Calculated properties

[HISS] an O vacancy with added N near the interface of amorphous Al2O3 on bixbyite In2O3(001), 7.3 Å into the bixbyite In2O3 from interface 1 (remark: one site in one model; the same calculation in HSE06 missed its lab check): +2/0 transition level above the VBM of bixbyite In2O3 = 2.07 eV, 0/-1 transition level above the VBM of bixbyite In2O3 = 2.54 eV